Calculated properties

| crystal | symmetry | system | theory | elastic Debye temperature [K] | measured |
|---|---|---|---|---|---|
| GeO$_4$Pb | P2$_1$/c | - | WC | 444.6 | - |
| Al$_2$As$_3$Ga | Immm | - | PBEsol | 286.1 | - |
| α-SSn | - | under 4.5 GPa | r²SCAN | 273.3 | SSn (Pnma) at ambient pressure: Debye temperature = 198 K (from elastic constants, ultrasonic pulse echo) |
| Ba$_2$N$_4$TiZr | P4mm | - | PBEsol | 360.9 | - |